When unstrained CoFe (Pm-3m) is measured, the ordered moment is 2.8 μB (for Fe, ordered alloy, approximate, neutron diffraction and magnetization). r²SCAN predicts that tetragonal Co-Fe compound CoFe in P4/mmm (on the lattice of CoPt) has a density of states N(E) averaged over approximately EF ± 0.2 eV of 0.937 states/eV per atom, a mean magnitude of the group velocity on the Fermi surface of 3.481 10⁵ m/s, a spin polarization around the Fermi energy of -69.55 % and a largest local magnetic moment (spin contribution) of 3.074 μ_B.

optB86b-vdW predicts that cubic Cu-Au-Sn compound Cu₂AuSn in Fm3̄m has a density of states N(E) averaged over approximately EF ± 0.2 eV of 0.263 states/eV per atom and a mean magnitude of the group velocity on the Fermi surface of 10.97 10⁵ m/s.

PBEsol predicts that Co2PBr in P-6m2 (-1.5% biaxial strain in the (0001) plane) (remark: doubtful) has a density of states N(E) averaged over approximately EF ± 0.2 eV of 0.458 states/eV per atom.

optB88-vdW gives trigonal chromium titanium niobium nitride (CrTiNbN₃) in P3m1 (-3% biaxial strain in the (0001) plane) a density of states N(E) averaged over approximately EF ± 0.2 eV of 0.408 states/eV per atom, a spin polarization around the Fermi energy of -2.75 % and a largest local magnetic moment (spin contribution) of 2.165 μ_B.

PBEsol gives hexagonal Fe-Pt-Ni compound Fe₆PtNi in P6̄m2 a density of states N(E) averaged over approximately EF ± 0.2 eV of 1.517 states/eV per atom, a spin polarization around the Fermi energy of 53.59 % and a largest local magnetic moment (spin contribution) of 1.222 μ_B.

PBE gives hexagonal zirconium molybdenum nitride (ZrMoN₂) in P6̄m2 a density of states N(E) averaged over approximately EF ± 0.2 eV of 0.506 states/eV per atom and a mean magnitude of the group velocity on the Fermi surface of 2.570 10⁵ m/s.

rev-vdW-DF2 predicts that trigonal tin rhenium selenide (SnReSe₄) in P3̄m1 (at 1.5 GPa) has a density of states N(E) averaged over approximately EF ± 0.2 eV of 0.460 states/eV per atom, a spin polarization around the Fermi energy of 52.12 % and a largest local magnetic moment (spin contribution) of 0.865 μ_B.

PBEsol predicts that SnPbZrNbO6 in Imm2 (+3% uniaxial strain along [100]) has a density of states N(E) averaged over approximately EF ± 0.2 eV of 0.276 states/eV per atom, an energy relative to the unstrained structure of 3.524 meV/atom and an applied uniaxial stress (σ > 0 for tension) of 2.434 GPa.

r²SCAN predicts that MnP-type nickel monogermanide (+1.6% uniaxial strain along [100]) has a density of states N(E) averaged over approximately EF ± 0.2 eV of 0.297 states/eV per atom, an energy relative to the unstrained structure of 1.802 meV/atom and an applied uniaxial stress (σ > 0 for tension) of 2.719 GPa.

When PdFe (CuAuI type, P4/mmm) is measured, the ordered moment is 2.85 μB (for Fe). PBEsol predicts that rhombohedral Pd-Fe compound PdFe in R3̄m has a density of states N(E) averaged over approximately EF ± 0.2 eV of 0.918 states/eV per atom, a mean magnitude of the group velocity on the Fermi surface of 3.686 10⁵ m/s, a spin polarization around the Fermi energy of -68.47 % and a largest local magnetic moment (spin contribution) of 2.886 μ_B.

PBEsol gives orthorhombic Mg-Hf-Zr compound MgHfZr₂ in Pmm2 a density of states N(E) averaged over approximately EF ± 0.2 eV of 1.128 states/eV per atom.

r²SCAN predicts that orthorhombic palladium nickel silicide (PdNiSi₂) in Pmn2₁ (remark: doubtful) has a density of states N(E) averaged over approximately EF ± 0.2 eV of 0.227 states/eV per atom.

PW91 gives hexagonal copper thallium oxide (CuTlO₂) in P6₃/mmc (remark: doubtful) a density of states N(E) averaged over approximately EF ± 0.2 eV of 0.342 states/eV per atom.

PBE predicts that orthorhombic barium monosilicide (BaSi) in Cmcm (+3% biaxial strain in the (001) plane, other dimensions held) has a density of states N(E) averaged over approximately EF ± 0.2 eV of 0.354 states/eV per atom, an energy relative to the unstrained structure of 14.10 meV/atom and a half-trace of the in-plane stress tensor (compression negative) of 2.209 GPa.

revPBE gives rhombohedral ordered Ta₀.₆Nb₀.₄C in R3̄m a density of states N(E) averaged over approximately EF ± 0.2 eV of 0.336 states/eV per atom.

revPBE predicts that cubic barium calcium osmium oxide (Ba₂CaOsO₆) in Fm3̄m (at 12 GPa) has a density of states N(E) averaged over approximately EF ± 0.2 eV of 0.463 states/eV per atom, a spin polarization around the Fermi energy of 78.01 % and a largest local magnetic moment (spin contribution) of 0.965 μ_B.